Task: estimate the DD-PBE0 on HSE06 geometries result for P substituting for Ge neighboring Y substituting for Ge in hexagonal GeO₂ (charge +1, spin 1/2, about C1 symmetry, nucleus: Ge with 4 O at 1.73 to 1.81 Å, 1.81 Å from the atom with the most spin) (remark: a lower, rearranged state exists).
Answer: nuclear quadrupole coupling constant CQ of ⁷³Ge -22.6 MHz and N↑ − N↓ in the atom's Voronoi cell -0.008 electrons